Calculated properties

[OFR2] MnCuZn6 [P4/mmm], +3% biaxial strain in the (001) plane: density of states within about 0.2 eV of the Fermi energy = 0.319 states/eV per atom, near-E_F spin polarization = -19.77 %, largest atomic spin magnetic moment = 3.196 μ_B
[DFT (LDA)] Ga3PdCa3Ge2 [P-62m, no. 189], +3% (0001) biaxial strain, out-of-plane dimension fixed: density of states within about 0.2 eV of the Fermi energy = 0.342 states/eV per atom
[r2SCAN-L] CdCrRh2 [P4/mmm]: density of states within about 0.2 eV of the Fermi energy = 0.928 states/eV per atom, ⟨v_F⟩ = 3.755 10⁵ m/s
[DFT (PBEsol)] In2Co [Fm-3m, no. 225]: density of states within about 0.2 eV of the Fermi energy = 0.783 states/eV per atom, ⟨v_F⟩ = 5.256 10⁵ m/s, Voigt–Reuss–Hill shear modulus = 40.06 GPa, E_VRH = 105.9 GPa, elastic stiffness constant C11 = 161.6 GPa, elastic stiffness constant C12 = 67.63 GPa
[DFT (PBEsol)] BiCuCa [P63mc, no. 186]: density of states within about 0.2 eV of the Fermi energy = 0.073 states/eV per atom, Voigt–Reuss–Hill shear modulus = 34.76 GPa, E_VRH = 85.90 GPa, energy difference ΔE with respect to the P63/mmc phase = -12.20 meV atom⁻¹, polycrystalline Poisson's ratio ν (Hill average) = 0.235, longitudinal wave speed c_L in a polycrystal = 3.650 km/s
[WC] InNiLi2 [F-43m, no. 216], with the lattice vectors of Li2PtIn: density of states within about 0.2 eV of the Fermi energy = 0.499 states/eV per atom, ⟨v_F⟩ = 6.434 10⁵ m/s, largest atomic spin magnetic moment = 0.000 μ_B
[rMS-RPBEl] Sn2O [P42/mnm, no. 136]: density of states within about 0.2 eV of the Fermi energy = 0.412 states/eV per atom
[DFT (PBEsol)] Mn6Si [R-3m, no. 166]: density of states within about 0.2 eV of the Fermi energy = 1.280 states/eV per atom, near-E_F spin polarization = 63.54 %, largest atomic spin magnetic moment = 1.886 μ_B
[DFT (LDA)] ZnMn2W [P4/mmm, no. 123]: density of states within about 0.2 eV of the Fermi energy = 0.979 states/eV per atom, ⟨v_F⟩ = 1.673 10⁵ m/s, near-E_F spin polarization = -70.06 %, largest atomic spin magnetic moment = 0.927 μ_B
[DFT (LDA)] Al3Ni2Ru [P-3m1, no. 164], ε_biax = +0.75% in the (11-20) plane: density of states within about 0.2 eV of the Fermi energy = 0.510 states/eV per atom
[DFT (LDA)] ZnTa2 [Fmmm, no. 69], +2% uniaxial strain parallel to [010]: density of states within about 0.2 eV of the Fermi energy = 0.810 states/eV per atom, ⟨v_F⟩ = 4.440 10⁵ m/s
[PBEsol+SOC] Fe2Sb3 [R-3c, no. 167], ε_biax = -1.5% in the (0001) plane: density of states within about 0.2 eV of the Fermi energy = 0.747 states/eV per atom, largest atomic spin magnetic moment = 0.491 μ_B, maximum absolute local orbital moment = 0.023 μ_B
[vdW-DF] 1T-niobium disulphide: density of states within about 0.2 eV of the Fermi energy = 0.635 states/eV per atom, ⟨v_F⟩ = 4.243 10⁵ m/s
[vdW-DF3-opt2] Pd5Mg2P2 [P4/mmm, no. 123]: density of states within about 0.2 eV of the Fermi energy = 0.220 states/eV per atom
[hybrid DFT (HSE06)] GaPd6Ca2 [C2/m, no. 12], +2% uniaxial strain parallel to [100]: density of states within about 0.2 eV of the Fermi energy = 0.243 states/eV per atom, strain energy = 1.778 meV atom⁻¹, uniaxial stress σ (positive in tension) = 1.577 GPa
[DFT (PBEsol)] bct indium: density of states within about 0.2 eV of the Fermi energy = 0.432 states/eV per atom, ⟨v_F⟩ = 15.31 10⁵ m/s
[rSCAN] PbSnSe3 [P4/mbm]: density of states within about 0.2 eV of the Fermi energy = 0.290 states/eV per atom
[optB88-vdW] Al4NiAgRu2 [P4mm, no. 99]: density of states within about 0.2 eV of the Fermi energy = 0.486 states/eV per atom
[DFT (r2SCAN)] Li4HfSc5 [P4/mmm, no. 123]: density of states within about 0.2 eV of the Fermi energy = 1.353 states/eV per atom, Voigt–Reuss–Hill shear modulus = 15.47 GPa, E_VRH = 40.82 GPa, elastic stiffness constant C11 = 65.43 GPa, elastic stiffness constant C12 = 30.22 GPa, elastic stiffness constant C13 = 33.41 GPa
[DFT (r2SCAN)] Mo5Co3Ni2 [Cm], at 10 GPa: density of states within about 0.2 eV of the Fermi energy = 1.048 states/eV per atom
[BLYP] In2Au6Ni [C2/m, no. 12]: density of states within about 0.2 eV of the Fermi energy = 0.359 states/eV per atom
[r2SCAN+rVV10] In3Pd4 [I4/mmm, no. 139]: density of states within about 0.2 eV of the Fermi energy = 0.391 states/eV per atom
[rVV10] NiTeBr [R3m]: density of states within about 0.2 eV of the Fermi energy = 0.818 states/eV per atom, ⟨v_F⟩ = 3.222 10⁵ m/s
[HISS] AlB4NP4 [R3m, no. 160], pressurized to 20 GPa: density of states within about 0.2 eV of the Fermi energy = 0.131 states/eV per atom